{"compound": "Si(001)-2×1 surface without adsorbates", "system": "band of the bend of SiH bonded to three Si (2 modes per cell) at the reacting site after the step GeH3CH3(g) → GeH2CH3* + H* (at the two atoms of one dimer (bare Si and bare Si)), cell covering 2.4 square nanometres", "method": "r2SCAN+rVV10", "remark": "the product may have lower forms", "harmonic freq. (intensity-weighted avg.) [1/cm]": 618, "harmonic frequency ω of the deuterated analog (D for H) [1/cm]": 463}
{"compound": "hydrolytic cleavage of the silicon–germanium bond of the SiGe model compound SiH3-GeH3 facilitated by aqueous NH3", "system": "associative alternative to the lowest reaction path identified, at 1 M etchant with 3 more explicit waters", "method": "ωB97M-V/C-PCM//B3LYP-D4", "remark": "this method missed its lab check; ωB97M-V's barriers for Ge and SiGe are far above those from measured etch rates", "Gibbs free energy of activation ΔG‡ at 25 °C for the greatest climb from the reactants or any previously reached minimum [kJ/mol]": 79.2}
{"compound": "ZB gallium arsenide", "system": "gallium-boron pair (Ga_As–B_Ga), charge -1, spin 1/2, about Cs symmetry, nucleus: As with 4 Ga at 2.46 Å, 8.01 Å from the atom with the most spin, mean of 2 alike", "method": "PBEsol on HSE06 geometries", "remark": "the isotropic part lacks core polarization; in a test radical the isotropic part was over 25% off the all-electron value", "A_iso(⁷⁵As) [MHz]": 12.3, "⁷⁵As anisotropic hyperfine constant b (A∥ = a + 2b) [MHz]": 9.30}
{"compound": "I adatom on Rh(111) already carrying 9.9 CO species/nm²", "system": "1.01 nm² of surface per periodic cell", "method": "rev-vdW-DF2", "remark": "this method missed its lab check on clean surfaces", "ΔE_ads (negative for stable adsorption) [eV]": -2.39, "adsorption energy difference from the bare surface (positive if weaker) [eV]": 1.01}
{"compound": "the reaction Si3H8* → SiH3SiH2* + SiH3* on Si-terminated IrSi(011) (axes b < a < c) precovered with 8.9 Cl per nm²", "system": "1.57 nm² cell", "method": "RPBE//rev-vdW-DF2", "remark": "only an estimate, as no saddle converged; the reactant is unbound in this method, so this means little", "forward activation barrier from the adsorbed reactant [eV]": 2.83}
{"compound": "charge-compensated Tm-doped tetragonal ZrO2 (P42/nmc) with Tm on 6.25% of cation sites and vacancies on 1.56% of O sites", "system": "zero external stress, random alloy modelled by one Zr30Tm2O63 SQS", "method": "LDA", "remark": "the same calculation in r2SCAN+rVV10 missed its lab check", "average low-frequency dielectric constant at constant strain": 35.7, "lowest principal static dielectric constant at constant strain": 23.1, "intermediate principal static dielectric constant at constant strain": 40.9, "maximum principal value of the clamped static dielectric tensor (constant strain)": 43.3}
{"compound": "in-plane Al diffusion at the Rh(111)/TiN(111) coincidence interface (N-terminated TiN)", "system": "surface cell ratio 16:13, misorientation 13.9°, ε1 = -0.4% and ε2 = -0.4% in TiN", "method": "r2SCAN", "remark": "this method missed its lab check; an idealized interface", "activation energy Q for diffusion parallel to [-101], incl. any defect formation [eV]": 1.89, "activation energy Q for diffusion parallel to [1-21], incl. any defect formation [eV]": 1.89, "change in diffusion activation energy from bulk to boundary (direction of lowest activation energy) [eV]": -1.57, "difference between grain-boundary and bulk activation energies plus segregation energy (lowest-barrier direction) [eV]": -1.84}
{"compound": "amorphous In-Ga oxide (In:Ga = 1:2)", "system": "Ga atom (bonded to 4 O; 3.74 Å from the defect) at interstitial H (charge -1; as a hydroxyl; nearest metals Ga at 2.4 Å, In at 2.8 Å, Ga at 2.9 Å, Ga at 3.1 Å and Ga at 3.4 Å)", "method": "r2SCAN", "remark": "not checked against measurements; a learned potential made the glass; metals trap two of the electrons, and in HSE06 such forms are almost never as stable as charge +1; without the cell's charged background, about 0.2 eV higher per unit of positive charge; with the core hole its sign may differ", "Ga 1s binding energy shift without final-state effects, relative to the Ga average in the defect-free film [eV]": -0.13, "Ga 1s binding energy shift in the initial-state approximation, relative to the same atom without the defect [eV]": 0.13}
{"compound": "Al2O3/Si(001)", "system": "Si atom (bonded to 4 Si at 2.35 to 2.36 Å; 5.8 Å from the defect's centre; 7.2 Å into the Si from the interface) at interstitial H (charge -1; 7.4 Å into the Si from the interface) in a stack", "method": "PBEsol ΔSCF on HSE06 geometries", "remark": "atoms' shifts narrowly missed their lab check; one small model of the interface; the frozen core made Si's shifts 12% too large in test molecules", "Si 2p core-level shift relative to the mean binding energy inside defect-free Si [eV]": -0.22, "ΔE_init(Si 2p) relative to the mean binding energy inside the defect-free Si [eV]": -0.22, "final-state shift ΔE_FS(Si 2p) from the mean line inside defect-free Si [eV]": 0.00}
{"compound": "the reaction TiBr4* → TiBr3* + Br* on Al-terminated γ-TiAl(110) precovered with 8.8 CH3 per nm²", "system": "1.37 nm² cell", "method": "harmonic transition-state theory on RPBE//rev-vdW-DF2", "remark": "the surface itself rearranges; the layer rearranges into a lower form than its reference; counts from the reactant's rearranged layer; the top may be too high, as its layer is in a higher form than the reactant's; the search may have missed a lower arrangement of the layer; may include a further rebuilding of the surface; the layer is metastable; only an estimate, as no saddle converged; may be too fast, as any rise to the separated fragments isn't counted; the reactant is unbound in this method, so this means little", "200 °C forward rate constant, log10(k/s⁻¹)": -0.8, "300 °C forward rate constant, log10(k/s⁻¹)": 1.4, "400 °C forward rate constant, log10(k/s⁻¹)": 2.9}
{"compound": "Si-N cleavage at Si(NH2)2-NH in the silicon nitride ring model Si(NH2)2NH(SiH2NH) by HF + H3O⁺ (aq)", "system": "3 additional explicit water molecules, 1 M preassociated etchant, associative pathway", "method": "ωB97M-V/SMD//B3LYP-D4", "remark": "this method missed its lab check; the change with temperature is unreliable; ωB97M-V's Si-N barriers are far below those from measured etch rates", "Gibbs energy of activation at 80 °C taken as the largest increase from the reactants or any preceding minimum on or off the reaction path [kJ/mol]": 15.9}
{"compound": "bare, unpassivated (001) surface of the C54 polymorph of TiSi2", "system": "Cl atom (bonded to Ti of the surface; one of 3 alike) of reacted WCl6 (split into Cl3W (on Si and Ti) and 3 × Cl (on Ti)), surface coverage 0.64 nm⁻²", "method": "r2SCAN on r2SCAN+rVV10 geometries", "remark": "the thin slab distorts; the surface is metastable, as it has a lower form; other products may be lower", "ground-state partial charge on Cl from Bader analysis [e]": -0.61, "Q_Bader of Cl (final state, incl. core-hole charge) [e]": 0.00, "ΔN_Bader of the adsorbate (core-hole state minus ground state, overestimates charge transfer)": 0.51, "initial-state Cl 2p3/2 CLS range over like atoms (max − min) [eV]": 0.07}
{"compound": "F on O's site in amorphous In-Zn oxide (In:Zn = 1:2)", "system": "at an O site originally bonded to Zn at 1.95 Å, Zn at 2.03 Å, In at 2.12 Å, In at 2.51 Å", "method": "HSE06 (relaxed in HSE06)", "remark": "a learned potential made the glass; not checked against measurements; one site in one model", "Fermi level, counted upwards from the conduction band minimum, at which the ion takes two electrons and parts into a neutral O vacancy and a distant ion (charge +1) [eV]": 0.60}
{"compound": "HfO2(-111) (monoclinic, hydroxylated, 2.3 terminal OH nm⁻² + 2.3 bridging OH nm⁻²)", "system": "surface Hf atom (bonded to 6 O, and to C of the adsorbate; 1.6 Å below the adsorbate-free surface's top heavy atom) beside the adsorbed product of the step O-H* + AlMe3 → O-AlMe2* + CH4, surface coverage 0.76 nm⁻²", "method": "r2SCAN on r2SCAN+rVV10 geometries", "remark": "the product may have lower forms", "ground-state partial charge on Hf from Bader analysis [e]": 2.64, "Q_Bader of Hf (final state, incl. core-hole charge) [e]": 2.76}
{"compound": "Pd2Al3", "space_group": "P-3m1", "system": "free-standing 0.98 nm diameter [2-1-10] nanowire, 20 atoms per repeat, as Al12Pd8, 300 K, current along the wire", "method": "r2SCAN", "remark": "not checked against measurements", "ballistic conductance G_b [G₀]": 8.33, "ballistic conductance per unit area [×10¹⁵ S/m²]": 0.856, "ballistic conductance per unit area relative to bulk": 1.59, "ratio of electrical conductivity to that of the bulk for a common constant relaxation time": 1.27}
{"compound": "a-In–Ga–Zn–O with cation ratio In:Ga:Zn = 1:4:1", "system": "Ga atom (bonded to 5 O; 2.63 Å from the defect) at an O vacancy (charge +2; the missing O was bonded to 2 Ga and 1 Zn; nearest metals Ga at 1.9 Å, Zn at 2.1 Å, Ga at 2.6 Å, Ga at 3.4 Å and Ga at 3.4 Å)", "method": "HSE06 on r2SCAN geometries", "remark": "such values missed their lab check; a learned potential made the glass; includes a lasting rearrangement of the glass", "C_Q (e²qQ/h) of ⁷¹Ga [MHz]": 16.5}